Simulation summary

Formula, Symmetry, Method, Remark, Magnetic moment per atom [μB/atom]
NaOH·H2O, "Pbca, orthorhombic", r2SCAN+rVV10, -, 0.00
CuV2O6, P-1, r2SCAN+U, the magnetic order is undecided, 0.11
Al3FeNbSc, "P-3m1, trigonal", r2SCAN, -, 0.14
MgCaPI, "P-3m1, trigonal", HSE06, -, 0.00
Ba2AsF, "Pbca, orthorhombic", HSE06+D3, -, 0.00
CsLi3Ba3Pt3, Cmcm, r2SCAN+rVV10, -, 0.00
KMg6AlGe3O14HF, "P-1, triclinic", r2SCAN, -, 0.00
CsTh2As3, P-3m1, rev-vdW-DF2, -, 0.00
RhPrS3, "Cmcm, orthorhombic", r2SCAN, 4f moments left out, 0.00
ZnB4N4, "P31m, trigonal", r2SCAN, -, 0.00
Au11PtTa3Ti17C16, "Cm, monoclinic", r2SCAN, -, 0.00
Mn8Ca3SrO16, "Pm, monoclinic", HSEsol, -, 0.00
GaAgP2S6, "P312, trigonal", r2SCAN+rVV10, -, 0.00
Sc3Ge2Sb, Pmmn, r2SCAN+rVV10, -, 0.00
InV3O8, P1, r2SCAN+U, -, 0.17
Co16MoO37Te7, "P1, triclinic", r2SCAN+U+rVV10, -, 0.20
Ir20Y23, "P-3m1, trigonal", LDA, -, 0.00
GdAg16In15Se16S16, P2, r2SCAN+rVV10, the magnetic order is undecided, 0.11
TiLa2N3, "C2/c, monoclinic", r2SCAN, -, 0.00
Sn2Ge3Si14, C2221, r2SCAN+rVV10, -, 0.00
Pb2Ti4C3, "P-3m1, trigonal", r2SCAN, -, 0.00
Zr6Rb2O6N3, "P6_3/mcm, hexagonal", r2SCAN, -, 0.00
Ga2In6Ag2As7Te3, "C2, monoclinic", r2SCAN, -, 0.00
Mg45ScNd12, "R3m, rhombohedral", r2SCAN, 4f moments left out, 0.00